{"formula": "Eu3Ir4Ge4", "sg": "I-43m", "xc": "r²SCAN", "volumetric mass density [g/cc]": 11.24, "signed distance to the hull of all other phases (positive above) [meV/atom]": -7, "cohesive energy per atom [eV/atom]": 5.36, "D(EF) [per eV per atom]": 0.76}
{"formula": "Ba2CaCl6", "sg": "P21/c", "xc": "r²SCAN+rVV10", "volumetric mass density [g/cc]": 3.34, "signed distance to the hull of all other phases (positive above) [meV/atom]": 42, "cohesive energy per atom [eV/atom]": 4.53}
{"formula": "Ti2SnS5", "sg": "C2/m", "xc": "r²SCAN+rVV10", "volumetric mass density [g/cc]": 3.57, "cohesive energy per atom [eV/atom]": 4.81}
{"formula": "Be(BF4)F", "sg": "Pnma", "xc": "r²SCAN", "volumetric mass density [g/cc]": 2.51, "signed distance to the hull of all other phases (positive above) [meV/atom]": -2, "cohesive energy per atom [eV/atom]": 5.27}